Simulation summary

Formula; Method; Remark; Transition-state Hf–I bond length for the bond being broken [Å]; q_Bader(ads) at the TS [e]; ΔZPE‡ (forward) [eV]
decomposition of chemisorbed or physisorbed HfNI3 to surface-bound HfNI2 and I on Hf/N-terminated HfN(100); rev-vdW-DF2; the saddle has no imaginary mode on a rigid slab; 4.90; -1.39; 0.00